Simulation summary

According to HSE06 at r²SCAN's lattice, C on Si's site next to a vacancy of O in α-quartz SiO2 (P3221) (charge -2, C1 symmetry, local vibrational mode: the only one, mostly of atoms other than the defect's C, in a phonon gap) (remark: its lab check passed, but had no case like this; the structure may be metastable in r2SCAN) has a harm. freq. of 985 cm-1.
According to r²SCAN+rVV10, the band of the rock of SiH3 bonded to Ge (4 modes per cell) at the reacting site after the step Si2H6(g) → SiH3* + SiH3* (at neighbouring atoms of two dimers in one row (bare Ge and bare Ge)) on otherwise hydrogen-saturated 2×1 silicon (001) surface (2.4 nm² cell) (remark: the product may have lower forms) has an ω_harm (intensity-weighted mean) of 509 cm-1 and a harmonic frequency with H replaced by D of 380 cm-1.
At the RPBE at r²SCAN's lattice level, C on Si's site next to Hf on Si's site in β-Si3N4 (P63/m) (charge +1, C1 symmetry, local vibrational mode: the 2nd highest of 3) shows a harm. freq. of 1290 cm-1.
At the r²SCAN+rVV10 level, the band of the O-H stretch of hydrogen-bonded OH bonded to two Hf (one mode per cell) at the reacting site after the step O-H* + SiMe3(NMe2) → O-SiMe3* + HNMe2 on (-111) facet of monoclinic HfO2 hydroxylated to 2.3 terminal and 2.3 bridging OH sites per nm² (1.3 nm² cell) (remark: such values missed their lab check in r2SCAN+rVV10; the product may have lower forms) shows a harm. freq. of 3254 cm-1 and a harmonic frequency with H replaced by D of 2372 cm-1.
According to rev-vdW-DF2, the band of the bend of OH bonded to two Al (the highest in wavenumber of 3 such; 5 modes per cell) at the reacting site before the step O-H* + MoCl5 → O-MoCl4* + HCl on (0001)-oriented α-Al2O3 with a hydroxylated surface (15.3 bridging OH sites/nm²) (1.4 nm² cell) (remark: such values missed their lab check in r2SCAN+rVV10) has an ω_harm (intensity-weighted mean) of 916 cm-1.
At the HSE06 at r²SCAN's lattice level, a carbon interstitial in 4H-silicon carbide (4H polytype, charge 0, Cs symmetry, local vibrational mode: the 2nd highest of 4, an asymmetric Si-C-Si stretch) (remark: the ground state's spin is unsure) shows a harm. freq. of 1038 cm-1.